First-principles data

According to r²SCAN ΔSCF, a Ga atom (with a share of the trapped electrons; neighbours O at 1.86, 1.88 and 1.94 Å; nearest metal In at 3.07 Å; 1.67 Å from the defect) at an O vacancy (charge 0; the missing O was bonded to 2 In and 2 Ga; nearest metals Ga at 1.7 Å, In at 1.9 Å, Ga at 2.6 Å, In at 2.7 Å and Ga at 3.6 Å) in a-InGaZnO (In:Ga:Zn = 2:3:1) (remark: not checked against measurements; a learned potential made the glass) has a Ga 2p core-level binding energy shift relative to the Ga average in the defect-free film of -1.04 eV.

According to HSE06 ΔSCF on r²SCAN geometries, a Ga atom (with a share of the trapped electrons; neighbours O at 1.85 and 1.87 Å; H at 1.68 Å; nearest metal In at 2.62 Å; 1.59 Å from the defect) at an O vacancy with one H 2.7 Å away (charge -1; as H on metal; the missing O was bonded to 1 In, 1 Ga and 1 Zn; the metals nearest to the vacant site are In at 1.3 Å, Ga at 1.6 Å, Zn at 2.7 Å, In at 3.1 Å and Ga at 3.4 Å) in amorphous InGaZnO4 (cooled at 270 K/ps) (remark: not checked against measurements; a learned potential made the glass; metals trap two of the electrons, and in HSE06 such forms are almost never as stable as charge +1; without the cell's charged background, about 0.2 eV higher per unit of positive charge) has a Ga 2p core-level binding energy shift relative to the Ga average in the defect-free film of -0.26 eV.